Relaxed structures from a DFT study of interstitial V at the 90° Shockley partial in Si (Fd-3m)

They can include metastable forms and reference structures, such as a clean host or a free molecule. Learned potentials proposed many of the starting structures, and made any amorphous part.

The defect in the dipole's cell (Si576V, net moment 3 μB), relaxed in r2SCAN:
577
Lattice="18.8433 -18.9121 -0.0004 21.0148 18.9121 -0.0003 0 0 15.3992" pbc="T T T"
Si 16.455 -12.992 0.047
Si 23.082 -12.994 0.045
Si 18.67 -12.206 0.04
Si 25.255 -12.161 0.038
Si 11.931 -9.847 0.032
Si 14.169 -9.048 0
Si 9.707 -5.785 0.048
Si 30.723 5.799 0.043
Si 32.952 6.667 0.049
Si 26.258 9.062 0.002
Si 28.497 9.861 0.033
Si 15.169 12.167 0.036
Si 21.753 12.212 0.039
Si 17.341 13.002 0.042
Si 23.969 12.999 0.049
Si 21.007 -16.154 0.102
Si 16.554 -15.352 0.09
Si 7.476 -6.652 0.052
Si 9.696 -3.369 0.069
Si 31.775 -2.876 0.118
Si 5.067 -2.747 0.11
Si 35.357 2.756 0.102
Si 8.648 2.899 0.129
Si 30.733 3.384 0.056
Si 4.34 3.566 0.102
Si 17.24 15.354 0.095
Si 23.87 15.359 0.093
Si 19.417 16.161 0.099
Si 37.94 -0.394 0.185
Si 2.48 0.401 0.193
Si 35.68 0.399 0.241
Si 4.738 -0.392 0.261
Si 31.291 -0.598 0.468
Si 9.091 0.62 0.533
Si 29.025 -0.595 1.439
Si 11.361 0.63 1.424
Si 15.742 -0.397 1.691
Si 26.358 -5.904 1.841
Si 19.902 -3.551 1.823
Si 26.428 -3.559 1.789
Si 13.148 -3.473 1.824
Si 28.64 -2.88 1.801
Si 15.448 -2.743 1.819
Si 22.141 -2.748 1.809
Si 22.364 -0.397 1.776
Si 18.003 0.393 1.755
Si 24.595 0.428 1.774
Si 18.287 2.742 1.815
Si 24.973 2.767 1.827
Si 11.777 2.912 1.784
Si 20.523 3.548 1.828
Si 27.278 3.483 1.823
Si 13.992 3.597 1.803
Si 14.054 5.936 1.843
Si 15.292 -9.842 1.929
Si 21.945 -9.846 1.918
Si 28.521 -9.799 1.869
Si 17.524 -9.059 1.917
Si 24.14 -9.036 1.907
Si 30.739 -6.788 1.866
Si 17.556 -6.697 1.875
Si 24.159 -6.692 1.866
Si 13.084 -5.854 1.879
Si 19.788 -5.908 1.866
Si 20.633 5.908 1.867
Si 27.341 5.864 1.88
Si 16.261 6.702 1.866
Si 22.866 6.702 1.877
Si 9.687 6.797 1.862
Si 16.282 9.046 1.907
Si 22.9 9.065 1.918
Si 11.905 9.808 1.868
Si 25.131 9.85 1.931
Si 18.478 9.853 1.917
Si 17.694 -16.144 2.022
Si 19.891 -15.351 2.019
Si 13.09 -13.019 1.979
Si 19.786 -12.996 1.971
Si 15.317 -12.212 1.966
Si 21.983 -12.2 1.963
Si 10.815 -9.024 1.958
Si 10.827 -6.62 1.96
Si 32.915 -5.976 1.963
Si 6.319 -5.885 1.983
Si 32.855 -3.643 2.031
Si 6.246 -3.512 2.021
Si 34.986 -2.757 2.029
Si 8.467 -2.647 2.03
Si 31.953 2.655 2.018
Si 5.439 2.768 2.038
Si 34.176 3.52 2.013
Si 7.568 3.66 2.041
Si 7.508 5.992 1.969
Si 29.599 6.63 1.957
Si 29.611 9.034 1.958
Si 18.44 12.208 1.961
Si 25.107 12.22 1.968
Si 20.638 13.003 1.97
Si 20.532 15.359 2.017
Si 22.73 16.151 2.025
Si 1.407 -0.401 2.111
Si 39.012 0.408 2.105
Si 34.603 -0.412 2.186
Si 5.807 0.422 2.209
Si 32.312 0.31 2.345
Si 8.087 -0.31 2.392
Si 12.374 -0.304 3.419
Si 28.026 0.322 3.438
Si 25.742 -0.394 3.621
Si 14.668 0.405 3.592
Si 29.646 -3.74 3.742
Si 16.553 -3.542 3.749
Si 23.198 -3.533 3.746
Si 18.816 -2.755 3.746
Si 25.415 -2.736 3.716
Si 12.026 -2.646 3.741
Si 19.066 -0.402 3.695
Si 21.311 0.409 3.707
Si 14.999 2.749 3.72
Si 28.395 2.661 3.745
Si 17.223 3.536 3.745
Si 10.774 3.759 3.736
Si 18.636 -9.845 3.847
Si 25.224 -9.823 3.837
Si 20.851 -9.052 3.838
Si 14.169 -9.049 3.849
Si 27.418 -9.039 3.789
Si 14.197 -6.668 3.808
Si 20.881 -6.694 3.797
Si 27.418 -6.716 3.769
Si 29.639 -6.045 3.774
Si 16.451 -5.904 3.795
Si 23.094 -5.889 3.788
Si 21.606 2.759 3.752
Si 23.866 3.555 3.758
Si 17.327 5.893 3.785
Si 23.971 5.916 3.799
Si 10.78 6.064 3.776
Si 12.999 6.741 3.774
Si 19.541 6.697 3.797
Si 26.228 6.677 3.81
Si 13.002 9.061 3.795
Si 19.573 9.056 3.836
Si 15.198 9.836 3.835
Si 21.787 9.851 3.847
Si 16.553 -15.351 3.939
Si 16.455 -12.991 3.897
Si 23.083 -12.992 3.894
Si 18.67 -12.205 3.889
Si 25.255 -12.157 3.886
Si 11.93 -9.849 3.882
Si 7.476 -6.654 3.902
Si 9.706 -5.787 3.897
Si 9.696 -3.37 3.918
Si 30.728 3.379 3.911
Si 30.719 5.796 3.894
Si 32.949 6.664 3.899
Si 26.257 9.058 3.851
Si 28.496 9.859 3.882
Si 15.166 12.171 3.883
Si 21.754 12.211 3.888
Si 17.34 13.003 3.892
Si 23.97 12.999 3.899
Si 17.239 15.355 3.946
Si 23.871 15.358 3.942
Si 19.417 16.162 3.949
Si 21.008 -16.152 3.951
Si 31.774 -2.88 3.969
Si 5.067 -2.748 3.958
Si 37.937 -0.393 4.034
Si 2.483 0.403 4.039
Si 35.355 2.757 3.951
Si 8.649 2.898 3.979
Si 4.341 3.568 3.951
Si 4.74 -0.392 4.109
Si 35.674 0.399 4.09
Si 31.322 -0.601 4.357
Si 9.091 0.62 4.383
Si 29.059 -0.61 5.287
Si 11.361 0.629 5.274
Si 15.738 -0.397 5.545
Si 26.43 -3.58 5.648
Si 28.643 -2.892 5.64
Si 22.405 -0.388 5.616
Si 17.997 0.393 5.612
Si 24.662 0.413 5.556
Si 11.777 2.91 5.634
Si 28.516 -9.788 5.714
Si 30.733 -6.78 5.712
Si 17.558 -6.694 5.725
Si 24.162 -6.693 5.716
Si 13.085 -5.854 5.729
Si 19.79 -5.903 5.717
Si 26.365 -5.918 5.694
Si 13.15 -3.474 5.674
Si 19.899 -3.545 5.678
Si 15.452 -2.743 5.669
Si 22.133 -2.737 5.669
Si 18.286 2.742 5.668
Si 24.975 2.757 5.674
Si 20.523 3.549 5.682
Si 27.276 3.488 5.68
Si 13.992 3.596 5.653
Si 14.054 5.935 5.693
Si 20.633 5.908 5.719
Si 27.34 5.867 5.732
Si 16.261 6.701 5.714
Si 22.865 6.704 5.729
Si 9.684 6.806 5.71
Si 11.901 9.815 5.716
Si 13.092 -13.017 5.829
Si 19.787 -12.995 5.82
Si 15.319 -12.21 5.816
Si 21.984 -12.199 5.813
Si 15.294 -9.84 5.779
Si 21.946 -9.845 5.767
Si 17.525 -9.057 5.767
Si 10.815 -9.024 5.808
Si 24.141 -9.037 5.757
Si 10.827 -6.619 5.81
Si 32.914 -5.978 5.813
Si 6.319 -5.885 5.832
Si 7.508 5.994 5.817
Si 29.599 6.631 5.808
Si 16.283 9.044 5.753
Si 29.611 9.035 5.808
Si 22.899 9.066 5.768
Si 25.132 9.847 5.781
Si 18.479 9.852 5.766
Si 18.442 12.207 5.809
Si 25.107 12.218 5.818
Si 20.64 13.003 5.818
Si 17.695 -16.143 5.871
Si 19.892 -15.35 5.867
Si 32.853 -3.646 5.882
Si 6.245 -3.513 5.87
Si 34.984 -2.757 5.881
Si 8.466 -2.648 5.879
Si 39.019 0.41 5.948
Si 31.958 2.66 5.872
Si 5.439 2.769 5.887
Si 34.18 3.523 5.864
Si 7.568 3.662 5.89
Si 20.536 15.359 5.864
Si 22.732 16.152 5.873
Si 1.412 -0.4 5.955
Si 34.616 -0.41 6.046
Si 5.807 0.422 6.059
Si 8.086 -0.31 6.242
Si 32.331 0.32 6.222
Si 12.372 -0.304 7.271
Si 28.059 0.321 7.297
Si 25.766 -0.396 7.437
Si 14.665 0.406 7.445
Si 19.078 -0.403 7.541
Si 21.332 0.407 7.546
Si 27.419 -9.04 7.644
Si 20.882 -6.693 7.647
Si 27.419 -6.718 7.626
Si 29.639 -6.043 7.627
Si 16.452 -5.904 7.646
Si 23.096 -5.887 7.636
Si 29.644 -3.737 7.591
Si 16.553 -3.541 7.602
Si 23.202 -3.531 7.598
Si 18.816 -2.755 7.602
Si 25.421 -2.735 7.566
Si 12.025 -2.646 7.59
Si 14.998 2.749 7.57
Si 28.405 2.664 7.597
Si 21.612 2.758 7.604
Si 17.221 3.538 7.596
Si 23.873 3.555 7.606
Si 10.774 3.76 7.583
Si 17.326 5.895 7.636
Si 23.974 5.917 7.649
Si 10.779 6.066 7.621
Si 12.998 6.743 7.622
Si 19.54 6.698 7.648
Si 13.001 9.064 7.642
Si 16.458 -12.989 7.746
Si 23.083 -12.992 7.744
Si 18.672 -12.203 7.739
Si 25.255 -12.157 7.736
Si 11.931 -9.846 7.732
Si 18.638 -9.844 7.697
Si 25.225 -9.823 7.686
Si 20.852 -9.051 7.687
Si 14.17 -9.048 7.699
Si 14.198 -6.667 7.658
Si 9.706 -5.786 7.747
Si 30.722 5.802 7.745
Si 26.231 6.676 7.665
Si 32.953 6.667 7.749
Si 19.572 9.057 7.687
Si 26.258 9.058 7.703
Si 15.201 9.831 7.682
Si 21.787 9.852 7.698
Si 28.496 9.86 7.733
Si 15.172 12.163 7.726
Si 21.754 12.212 7.739
Si 17.344 13 7.739
Si 23.969 12.999 7.748
Si 21.008 -16.152 7.8
Si 16.558 -15.348 7.788
Si 7.475 -6.653 7.752
Si 9.696 -3.37 7.768
Si 31.775 -2.884 7.823
Si 5.067 -2.747 7.808
Si 35.362 2.76 7.8
Si 8.648 2.899 7.828
Si 30.735 3.387 7.764
Si 4.341 3.568 7.801
Si 17.247 15.352 7.791
Si 23.871 15.359 7.791
Si 19.422 16.161 7.796
Si 37.956 -0.393 7.879
Si 2.482 0.402 7.889
Si 35.705 0.406 7.935
Si 4.739 -0.392 7.959
Si 31.332 -0.605 8.22
Si 9.089 0.621 8.233
Si 11.358 0.631 9.124
Si 29.062 -0.601 9.17
Si 24.651 0.437 9.347
Si 15.744 -0.397 9.393
Si 26.361 -5.904 9.546
Si 26.428 -3.56 9.508
Si 13.149 -3.473 9.523
Si 19.904 -3.55 9.531
Si 28.643 -2.882 9.49
Si 15.449 -2.742 9.519
Si 22.143 -2.748 9.528
Si 22.404 -0.4 9.466
Si 18.006 0.394 9.459
Si 18.288 2.743 9.518
Si 24.991 2.774 9.527
Si 11.776 2.913 9.483
Si 20.525 3.549 9.532
Si 27.294 3.483 9.539
Si 13.991 3.598 9.502
Si 14.053 5.936 9.542
Si 15.294 -9.839 9.629
Si 21.946 -9.845 9.617
Si 28.521 -9.796 9.562
Si 17.525 -9.058 9.617
Si 24.142 -9.035 9.606
Si 30.737 -6.78 9.561
Si 17.557 -6.696 9.576
Si 24.161 -6.691 9.567
Si 13.085 -5.853 9.579
Si 19.79 -5.907 9.568
Si 20.634 5.909 9.569
Si 27.35 5.866 9.585
Si 16.26 6.703 9.565
Si 22.866 6.703 9.578
Si 9.686 6.8 9.559
Si 16.282 9.047 9.605
Si 22.9 9.066 9.618
Si 11.903 9.814 9.566
Si 18.478 9.853 9.616
Si 25.131 9.851 9.63
Si 17.697 -16.143 9.721
Si 19.893 -15.35 9.717
Si 13.095 -13.014 9.679
Si 19.787 -12.995 9.67
Si 15.321 -12.209 9.666
Si 21.984 -12.199 9.662
Si 10.817 -9.021 9.659
Si 10.828 -6.617 9.66
Si 32.923 -5.992 9.656
Si 6.319 -5.884 9.682
Si 32.873 -3.665 9.718
Si 6.245 -3.512 9.72
Si 34.996 -2.76 9.724
Si 8.466 -2.647 9.729
Si 31.966 2.666 9.722
Si 5.439 2.769 9.737
Si 34.186 3.527 9.714
Si 7.567 3.661 9.74
Si 7.508 5.993 9.667
Si 29.605 6.638 9.659
Si 29.613 9.04 9.658
Si 18.441 12.207 9.659
Si 25.107 12.221 9.667
Si 20.639 13.003 9.669
Si 20.534 15.359 9.715
Si 22.732 16.152 9.724
Si 1.414 -0.4 9.808
Si 39.022 0.41 9.801
Si 34.649 -0.41 9.879
Si 5.805 0.422 9.909
Si 32.383 0.331 10.045
Si 8.085 -0.31 10.092
Si 12.373 -0.302 11.119
Si 25.723 -0.338 11.23
Si 28.066 0.347 11.177
Si 14.667 0.406 11.291
Si 29.661 -3.73 11.425
Si 16.551 -3.541 11.449
Si 18.811 -2.755 11.447
Si 25.396 -2.743 11.426
Si 12.025 -2.644 11.44
Si 19.085 -0.404 11.389
Si 21.34 0.408 11.397
Si 14.998 2.75 11.419
Si 17.222 3.539 11.445
Si 10.773 3.76 11.434
Si 18.634 -9.849 11.547
Si 25.225 -9.824 11.535
Si 20.848 -9.058 11.538
Si 14.172 -9.045 11.549
Si 27.423 -9.049 11.489
Si 14.198 -6.666 11.508
Si 20.875 -6.704 11.498
Si 27.431 -6.727 11.458
Si 29.646 -6.039 11.477
Si 16.452 -5.903 11.495
Si 23.087 -5.902 11.488
Si 23.193 -3.553 11.468
Si 28.423 2.674 11.469
Si 21.616 2.759 11.453
Si 23.876 3.554 11.457
Si 17.326 5.896 11.485
Si 23.977 5.917 11.498
Si 10.78 6.066 11.473
Si 12.999 6.742 11.472
Si 19.541 6.699 11.497
Si 26.232 6.683 11.51
Si 13.002 9.063 11.492
Si 19.572 9.058 11.537
Si 26.258 9.063 11.55
Si 15.2 9.834 11.535
Si 21.787 9.852 11.548
Si 16.557 -15.351 11.638
Si 16.456 -12.992 11.597
Si 23.083 -12.993 11.594
Si 18.67 -12.207 11.589
Si 25.256 -12.158 11.586
Si 11.934 -9.843 11.582
Si 7.476 -6.651 11.602
Si 9.707 -5.784 11.597
Si 9.696 -3.369 11.618
Si 30.745 3.398 11.616
Si 30.73 5.81 11.593
Si 32.957 6.673 11.599
Si 28.497 9.863 11.583
Si 15.169 12.167 11.583
Si 21.754 12.212 11.589
Si 17.343 13.001 11.59
Si 23.969 13 11.598
Si 17.243 15.353 11.645
Si 23.87 15.359 11.642
Si 19.419 16.161 11.648
Si 21.007 -16.153 11.651
Si 31.804 -2.908 11.654
Si 5.067 -2.747 11.659
Si 37.953 -0.392 11.732
Si 2.481 0.402 11.742
Si 35.361 2.757 11.651
Si 8.648 2.899 11.678
Si 4.34 3.567 11.651
Si 4.738 -0.392 11.81
Si 35.7 0.402 11.789
Si 31.394 -0.624 12.003
Si 9.09 0.62 12.083
Si 11.36 0.63 12.974
Si 29.2 -0.549 13.067
V 26.755 -1.178 13.217
Si 15.743 -0.396 13.24
Si 26.452 -3.656 13.339
Si 22.405 -0.405 13.317
Si 18.005 0.393 13.304
Si 24.637 0.44 13.262
Si 11.777 2.912 13.333
Si 28.52 -9.794 13.414
Si 30.738 -6.783 13.412
Si 17.553 -6.699 13.425
Si 24.153 -6.702 13.418
Si 26.377 -5.977 13.399
Si 13.086 -5.852 13.428
Si 19.784 -5.911 13.417
Si 19.886 -3.554 13.378
Si 13.149 -3.472 13.373
Si 28.712 -2.903 13.36
Si 15.449 -2.742 13.368
Si 22.113 -2.747 13.367
Si 18.288 2.742 13.365
Si 24.995 2.772 13.375
Si 20.525 3.55 13.379
Si 27.286 3.51 13.379
Si 13.992 3.597 13.352
Si 14.054 5.936 13.392
Si 20.634 5.909 13.417
Si 27.348 5.882 13.432
Si 16.26 6.703 13.415
Si 22.867 6.703 13.427
Si 9.686 6.801 13.41
Si 11.904 9.812 13.415
Si 13.093 -13.019 13.529
Si 19.785 -12.997 13.52
Si 15.318 -12.212 13.516
Si 21.983 -12.203 13.513
Si 15.292 -9.842 13.479
Si 21.944 -9.849 13.467
Si 17.523 -9.061 13.467
Si 10.818 -9.02 13.508
Si 24.142 -9.046 13.458
Si 10.829 -6.616 13.51
Si 32.918 -5.984 13.515
Si 6.319 -5.884 13.532
Si 7.508 5.993 13.517
Si 29.606 6.64 13.507
Si 16.282 9.047 13.456
Si 29.615 9.041 13.508
Si 22.9 9.066 13.468
Si 25.132 9.85 13.48
Si 18.478 9.853 13.466
Si 18.441 12.208 13.51
Si 25.107 12.221 13.518
Si 20.639 13.003 13.519
Si 17.694 -16.144 13.572
Si 19.891 -15.352 13.568
Si 32.858 -3.655 13.585
Si 6.245 -3.512 13.571
Si 34.986 -2.758 13.578
Si 8.466 -2.647 13.579
Si 31.962 2.656 13.568
Si 5.439 2.769 13.587
Si 34.181 3.52 13.563
Si 7.567 3.661 13.59
Si 20.533 15.359 13.566
Si 22.731 16.152 13.574
Si 1.41 -0.4 13.66
Si 34.623 -0.41 13.729
Si 39.016 0.408 13.655
Si 5.805 0.422 13.76
Si 8.086 -0.309 13.942
Si 32.34 0.315 13.898
Si 12.374 -0.303 14.968
Si 27.994 0.342 15.002
Si 14.668 0.406 15.14
Si 25.421 -2.712 15.244
Si 19.077 -0.405 15.236
Si 21.329 0.408 15.241
Si 27.421 -9.057 15.346
Si 20.88 -6.696 15.344
Si 27.429 -6.738 15.343
Si 29.645 -6.058 15.33
Si 16.45 -5.905 15.345
Si 23.093 -5.89 15.336
Si 29.652 -3.755 15.324
Si 16.549 -3.543 15.3
Si 23.206 -3.535 15.273
Si 18.809 -2.756 15.299
Si 12.025 -2.645 15.29
Si 25.689 -0.314 15.259
Si 14.999 2.75 15.268
Si 28.404 2.671 15.282
Si 21.613 2.758 15.298
Si 17.222 3.538 15.293
Si 23.872 3.553 15.302
Si 10.774 3.76 15.284
Si 17.326 5.895 15.335
Si 23.976 5.915 15.347
Si 10.78 6.065 15.323
Si 12.999 6.742 15.322
Si 19.541 6.699 15.346
Si 13.002 9.062 15.342
Si 18.636 -9.846 15.397
Si 25.224 -9.828 15.389
Si 20.85 -9.053 15.387
Si 14.196 -6.668 15.358
Si 26.23 6.683 15.361
Si 19.572 9.058 15.386
Si 15.2 9.834 15.386
Si 21.787 9.852 15.397
